Calculated properties

Formula & Symmetry & Case & Theory & Remark & Result \\
\hline
TlHCl$_{2}$ & P2$_{1}$/m, No. 11 & 2D sheet, 2L & DFT-HSE06 & - & calculated E$_{g}$^dir 4.282 eV \\
Pb2Sn4S3Se3 & P2/m & (110) surface, 3.6 Å film & DFT-PBEsol & - & E$_{vac}$ − E$_{VBM}$ 4.56 eV \\
Sc3SiTe2 & C2/m & (010) surface, 12.0 Å film & DFT-r2SCAN & - & electronic DOS in a window of about ±0.2 eV centered on the Fermi energy 0.589 states/eV per atom \\
Cs$_{2}$ZrBr$_{5}$I & I4mm, No. 107 & K replacing Cs, 1 of 8 replaced & DFT-HSE06 & - & calculated widest band gap in the vicinity of the Fermi level 3.330 eV; calculated highest occupied to lowest unoccupied eigenvalue gap 3.330 eV \\
Bi$_{3}$SbSe$_{4}$Cl$_{4}$ & Cm, No. 8 & - & MACE-MPA-0+D3(BJ) (machine-learned potential) & - & average volume per atom 29.6 Å³/atom \\
SrAg$_{5}$In & - & (100)-oriented slab, with a thickness of about 7 Å & DFT-PBEsol & - & unit cell dimension a 5.491 Å; b-axis lattice constant 7.185 Å; average nearest-neighbor distance ⟨d$_{NN}$⟩ 2.804 Å; height difference Δz between the highest and lowest atoms 6.118 Å \\
SbSe & C2/m & sheet, 1 layer & rev-vdW-DF2 & - & workfunction 4.97 eV \\
Nb2MnSi2 & P4/mbm & - & DFT-HSE06 & not the ground state & electronic DOS in a window of about ±0.4 eV centered on the Fermi energy 0.311 states/eV per atom; spin polarization near E$_{F}$ 52.53 %; max. atomic spin moment m$_{s}$ 3.923 μ_B \\